DFT results

Q: What does PBE give for ordered Ge0.2Si0.8C (P3m1)?
A: The density is 3.755 g/cm³, the mean distance to the nearest neighbour is 1.904 Å, the lattice constant a is 3.126 Å, the lattice constant c is 12.80 Å and the mean distance from the Ge site to its 4 nearest neighbours is 1.957 Å.